{"compound": "aluminum nitride", "system": "H substitutional on N, charge +2", "method": "HSE06", "distance from H to Al (the 3 nearest Al) [Å]": 2.02, "stretching force constant between H and Al (the 3 nearest Al) [eV/Å²]": -0.7, "distance from H to Al (the 4th nearest Al) [Å]": 2.61, "stretching force constant between H and Al (the 4th nearest Al) [eV/Å²]": -1.0}
{"compound": "aluminum antimonide", "system": "H substitutional on Sb, charge -2, H relaxed off the site, like an interstitial beside a vacancy", "method": "HSE06", "remark": "from a small supercell, whose images affect the defect strongly", "distance from H to Al (the nearest Al among the neighbors of H and of its starting site) [Å]": 1.66, "distance from H to Al (the 2nd nearest Al among the neighbors of H and of its starting site) [Å]": 1.86, "distance from H to Al (the 3rd to 4th nearest Al among the neighbors of H and of its starting site) [Å]": 3.31, "distance from H to Sb (the 2 nearest Sb among the neighbors of H and of its starting site) [Å]": 3.41}